Calculated properties

Formula; Symmetry; Case; Theory; Remark; Formation energy [eV]
Hf5Nb3CN7; Pm, no. 6; neutral carbon self-interstitial (C_i), 32-atom simulation cell, with respect to the elemental phases; LDA; doubtful: it includes the strain energy of another functional's geometry; 4.49
SrTeO4; C2/c, no. 15; neutral oxygen vacancy (V_O) (next to 1 Te), 24-atom simulation cell, with respect to the elemental phases; r2SCAN; -; 1.73
TaW3S5Se3; Cm, no. 8; neutral antisite sulfur on the selenium sublattice (S_Se) (site 1 of 3), 24-atom simulation cell, with respect to the elemental phases; r²SCAN+D3(BJ); -; -0.52
HfZr2TaN4; P-6m2, no. 187; neutral antisite hafnium on the tantalum sublattice (Hf_Ta), 32-atom simulation cell, with respect to the elemental phases; HSE06; doubtful: it includes the strain energy of another functional's geometry; -1.32
Nb12Al3Sn; Pmmm, no. 47; neutral niobium vacancy (V_Nb) (site 3 of 5), 32-atom simulation cell, with respect to the elemental phases; HSE06; doubtful: it includes the strain energy of another functional's geometry; 2.62
Pb3SnS4; Pmn2_1, no. 31; neutral antisite tin on the lead sublattice (Sn_Pb) (site 1 of 2), 32-atom simulation cell, with respect to the elemental phases; vdW-DF-cx; doubtful: it includes the strain energy of another functional's geometry; 0.23
GeSi11; C222, no. 21; neutral lithium at an interstitial site (Li_i), supercell size: 24 atoms, chemical potential limit: Ge-rich; r2SCAN; -; 0.38
Ti2Rh6B; Fm-3m, no. 225; neutral oxygen at an interstitial site (O_i), 36-atom simulation cell, with respect to the elemental phases; PBEsol; -; -0.10
InNH5OF4; P-1, no. 2; neutral fluorine vacancy (V_F) (site 3 of 4), 24-atom simulation cell, with respect to the elemental phases; PBEsol+D3(BJ); doubtful: it includes the strain energy of another functional's geometry; 4.97
ScPd12Sn3; P4/mmm, no. 123; neutral tin vacancy (V_Sn) (site 1 of 2), 32-atom simulation cell, with respect to the elemental phases; PBEsol; -; 3.88
YZr4O9; P1, no. 1; neutral oxygen vacancy (V_O) (site 2 of 9), 28-atom simulation cell, with respect to the elemental phases; PBEsol; -; 5.53
Ti2Si; P31m; neutral Ti vacancy (11-fold site), 27-atom cell, Si-rich; HSE06; doubtful: it includes the strain energy of another functional's geometry; 3.14
Sn2Ge2STe3; Pm, no. 6; neutral antisite germanium on the tin sublattice (Ge_Sn) (2-fold site), 32-atom simulation cell, with respect to the elemental phases; LDA; doubtful: it includes the strain energy of another functional's geometry; 0.58
YScIn2N4; C2/m, no. 12; neutral copper at an interstitial site (Cu_i), 32-atom simulation cell, with respect to the elemental phases; PET-OMAD-S (machine-learned potential); -; 3.86
La3Ag5Zn6; C2/m, no. 12; neutral zinc vacancy (V_Zn) (6-fold site), 28-atom simulation cell, with respect to the elemental phases; r²SCAN+D3(BJ)-ATM; doubtful: it includes the strain energy of another functional's geometry; 0.88
Ga5Al3N4P4; R3m; neutral Ga-on-Al antisite (next to 3 N and 1 P), 48-atom cell, from the pure elements; MACE-MPA-0 (machine-learned potential); -; 1.24
TiAl5; Cmmm, no. 65; neutral titanium vacancy (V_Ti), supercell size: 36 atoms, chemical potential limit: Al-rich; PET-OMat-S (machine-learned potential); -; 0.24
CoCrFeO4; Imma, no. 74; neutral oxygen self-interstitial (O_i), 28-atom simulation cell, with respect to the elemental phases; HSE06; "not the ground state; doubtful: it includes the strain energy of another functional's geometry"; 2.58
Ga7P3As3Sb; Cm, no. 8; neutral antisite antimony on the arsenic sublattice (Sb_As) (site 3 of 3), 42-atom simulation cell, with respect to the elemental phases; PBEsol; doubtful: it relaxed to a cell whose proportions differ from the given one's by over 8%; 0.66
Rh5NiAl4; P4/mmm; neutral Al vacancy (8-fold site), 40-atom cell, from the pure elements; SevenNet-l3i5 (machine-learned potential); -; 2.77
TlGeSbBr6; P312, no. 149; neutral copper at an interstitial site (Cu_i), 27-atom simulation cell, with respect to the elemental phases; LDA; doubtful; 2.01
Sr2NiGe2; C2/m, no. 12; neutral strontium vacancy (V_Sr) (8-fold site), 30-atom simulation cell, with respect to the elemental phases; r²SCAN+rVV10; -; 2.60
KAcSeTe; R3m, no. 160; neutral antisite actinium on the potassium sublattice (Ac_K), 28-atom simulation cell, with respect to the elemental phases; SCAN+rVV10; doubtful: it includes the strain energy of another functional's geometry; 0.58
In4P3Sb; P1; neutral In vacancy (site 3 of 4), 32-atom cell, from the pure elements; MS-PBEl; doubtful: it includes the strain energy of another functional's geometry; 2.24
La2Rh3Co2B4; Fmmm; neutral La vacancy, 33-atom cell, from the pure elements; r²SCAN+rVV10; -; 3.15
Hf3TaS7Se; P3m1; neutral Hf vacancy (site 3 of 3), 36-atom cell, from the pure elements; LDA; doubtful: it includes the strain energy of another functional's geometry; 6.88
NaYTl2Cl6; R-3, no. 148; neutral antisite thallium on the yttrium sublattice (Tl_Y), 40-atom simulation cell, with respect to the elemental phases; PET-OMat-S (machine-learned potential); -; 6.65
gersdorffite-P213 (NiAsS); -; neutral nickel vacancy (V_Ni), 24-atom simulation cell, with respect to the elemental phases; BEEF-vdW; -; 1.60
Zr3Ti3Ge2Si; P31m; neutral Ge vacancy, 27-atom cell, from the pure elements; TM; doubtful: it includes the strain energy of another functional's geometry; 4.57
SrZn2Al6; P4/mmm; neutral Sr vacancy, 36-atom cell, from the pure elements; PBEsol; -; 2.63
Sn2Si4C3Ge3; P1, no. 1; neutral antisite silicon on the tin sublattice (Si_Sn) (next to 1 C), 24-atom simulation cell, with respect to the elemental phases; PBEsol; -; -0.72
SrMg5Zn2; Immm, no. 71; neutral magnesium vacancy (V_Mg) (10-fold site), 24-atom simulation cell, with respect to the elemental phases; AM05; doubtful: it includes the strain energy of another functional's geometry; 1.07